Calculated properties

Calculations on α-PbO2-type tin(IV) oxide with r2SCAN yield an optical absorption threshold at 10 per micron of 4.103 eV, a reflectance R at λ = 589 nm of 12.75 %, a 589 nm refractive index of 2.111, an optical extinction coefficient at a wavelength of 589 nm of 0.013, a 193 nm refractive index of 2.270 and an optical extinction coefficient at a wavelength of 193 nm of 0.582. Experiment gives SnO2 (P42/mnm) a refractive index of 2.1.